First-principles data

Compound; Space group; Method; Maximum long-time d-shell magnetic moment in the paramagnetic phase [μB]; Largest instantaneous d-electron local moment [μB]; Quasiparticle mass enhancement 1/Z
Ti₅Hf₃C₄S₂O₂; Pm, #6; PBEsol+DMFT; 0.113; 1.554; 1.145
Al₃CoAg₂; P3m1, #156; PBEsol+DMFT; 0.549; 1.490; 1.694
Rh₇Ge; Pmm2, #25; PBEsol+DMFT; 0.165; 1.319; 1.226
Pt₂VSSe₅; P3m1, #156; PBEsol+DMFT; 1.561; 2.238; 2.273